DFT results

## β-phase Si<sub>3</sub>N<sub>4</sub>(0001) covered by 6.0 OH and 6.0 NH per nm², reaction O-H* + HfCp(NMe2)3 → O-Hf(NMe2)3* + CpH (HfCp(NMe2)3 = (cyclopentadienyl)tris(dimethylamido)hafnium), 1.50 nm² cell
r2SCAN+rVV10 results
remark: not checked against measurements; the gaseous product is hardly bound there; the slab has a lower form
final-state energy with products adsorbed, relative to reactants at infinite separation: -0.21 eV

## elementary step CH<sub>2</sub>OH* → CH<sub>2</sub>* + OH* on IrAl(110) with mixed Al/Ir termination
RPBE//rev-vdW-DF2 results
remark: not checked against measurements
reaction energy for separately adsorbed reactants and products: -0.15 eV

## pristine W(110), reaction [S]* + HfI4 → I* + [S]HfI3* at a full inhibitor layer of butanethiol (bound by BuSH → C4H9* + S* + ½ H2; 2.7 per nm²), 1.48 nm² cell
optB88-vdW//r2SCAN+rVV10 results
remark: not checked against measurements
final-state energy with products adsorbed, relative to reactants at infinite separation: -0.87 eV
energy of the separated products relative to the separated reactants: 3.35 eV

## reaction AlCpI* → Al(Cp)* + I* on Al-terminated Al3Ti(110)
r2SCAN+rVV10//rev-vdW-DF2 results
remark: this method puts whole depositions too far uphill
reaction energy for separately adsorbed reactants and products: 0.01 eV